Calculated properties

AM05 run on ordered ZnS₀.₅Te₀.₅ [I-42d, tetragonal] finished: theoretical min. direct gap = 1.439 eV
r2SCAN+rVV10 run on Sc3Co2Pd [P4/mmm] finished: DOS within ~0.4 eV of EF = 0.375 states/eV per atom, spin polarization near the Fermi level = 41.11 %, largest on-site spin moment = 1.234 Bohr magnetons
M05 run on 4H-GeC [P63mc] finished: theoretical electronic band gap = 4.05 eV
PBEsol run on Nb₂Ge [P-62m, hexagonal] finished: formation energy from the elements = -0.40 eV/atom